First-principles data

[r2SCAN] HfZr2TiN4 (P4/mmm): rigidity modulus = 165 GPa, Young's modulus E = 409 GPa
[Boltzmann equation in r²SCAN, with Ac's mass set to 138.9] LaAcAl2O6 (Fm-3m), temperature: 300, mass of: Ac, mass: 138.9: coherence fraction κ_C/(κ_P + κ_C) at 300 K from r2SCAN BTE calculations with one element's mass modified = 7.00 %, four-phonon scattering fraction for heat-carrying modes at 300 K from the Boltzmann transport equation with r2SCAN and an altered atomic mass for one element = 11.0 %, mean free path above which phonons carry half of the heat at 300 K (Boltzmann transport equation, r²SCAN, altered mass for one element) = 5.3 nm, r2SCAN phonon thermal conductivity in the a direction at 300 K from Boltzmann transport theory with one element's mass artificially altered = 9.79 W m⁻¹ K⁻¹, κ_L along b at 300 K (r2SCAN, phonon BTE, modified mass for one element) = 9.79 W m⁻¹ K⁻¹, c-axis lattice thermal conductivity at 300 K from the Boltzmann transport equation in r2SCAN with the atomic mass of one element altered = 9.79 W m⁻¹ K⁻¹
[vdW-DF-cx] Na5Ca2LaN2 (P-3m1): volume per atom = 29.1 Å^3/atom
[r²SCAN+U] TlBiCu4W2O12 (P212121): highest magnetic moment on any atom = 0.67 Bohr magnetons, spontaneous magnetization = 0.00 T, energy of the lowest non-ferromagnetic order relative to the ferromagnetic state = -5 meV per magnetic atom
[r2SCAN] Be4Pd2Se5S (P-4m2), (116) face: VBM depth below vacuum = 5.81 eV
[r2SCAN] LiCa3Al6O12 (R3m): K_0 = 47 GPa
[r2SCAN] L10 PtHg, (210) face: vacuum work function = 4.63 eV
[Boltzmann equation in PET-MAD, on a structure that the potential relaxed and DFT didn't] Sn2Ge (Cmcm), temperature: 300: mean LTC at 300 K (phonon Boltzmann equation, machine-learned force field) = 7.17 W m⁻¹ K⁻¹, lattice contribution to the thermal conductivity at 300 K, maximum over all directions (Boltzmann transport, machine-learnt potential) = 8.21 W m⁻¹ K⁻¹, lowest directional lattice thermal conductivity at 300 K from the Boltzmann transport equation with a machine-learning interatomic potential = 5.17 W m⁻¹ K⁻¹, max-to-min anisotropy ratio of the phonon thermal conductivity at 300 K from BTE calculations with a machine-learned force field = 1.59, average lattice thermal conductivity without isotope scattering at 300 K from the Boltzmann transport equation with a machine-learned interatomic potential = 7.41 W m⁻¹ K⁻¹, phonon ⟨Γ/ω⟩ at 300 K (MLIP, BTE) = 1.09 %
[PBEsol] Ta4C3 (P63/mmc): formation energy from the elements = -0.66 eV/atom
[r2SCAN] Cs5BiMo4O16 (C2/c): formation energy from the elements = -2.19 eV/atom
[r²SCAN+rVV10] Tl4PbTe3 (I4/mcm): crystallographic density D_x = 9.04 g/cc, energy relative to the most stable decomposition products = -15 meV per atom, E_coh per atom = 2.90 eV/atom; vs measured: density 9.161 g/cm³ (tetragonal, calculated from measured lattice parameters, X-ray)
[r²SCAN+U] NaAg3Cu12O8 (R-3m): K_0 = 87 GPa
[r²SCAN+U] pyrochlore Lu2V2O7: formation energy from the elements = -3.18 eV/atom
[HSE06 with spin-orbit coupling where it matters, at 300 K] HgI2Cl (P1): HSE06 electron DOS mass = 1.50 m_0
[r2SCAN] Ca2H2Te (I4/mmm): volume per atom = 18.9 Å^3/atom
[r2SCAN] Zr4Ni4GaGe2As (R3m): computed band-gap energy = 0.11 eV
[HSE06+D3] Li2Ge2Te3 (R-3m): magnetic moment per atom = 0.00 μB/atom
[HSE06 with spin-orbit coupling, on the junction's k-mesh] In2Ga2GeSiAs3P (Cm), donors: 10, acceptors: 10, bias: 0.3: computed bandgap of the junction crystal including SOC = 1.04 eV
[HSE06] SnWMo2O8 (C2/m): computed band-gap energy = 2.13 eV
[r2SCAN] Bi8Zr3Ti5O28 (P1), (11-2) face: surface formation energy = 0.76 J/m^2
[r2SCAN] Sc2MgB6 (Pbam): volume per atom = 9.9 Å^3/atom
[r²SCAN+rVV10] Sr2NbO4 (I4/mmm), (101) face: vacuum work function = 2.61 eV
[PBEsol] ScPtH (P4/mmm): magnetic moment per atom = 0.00 μB/atom
[r²SCAN+rVV10] K2ThCl6 (Pbcn): maximum zone-center phonon frequency without the nonanalytic correction = 294 cm^-1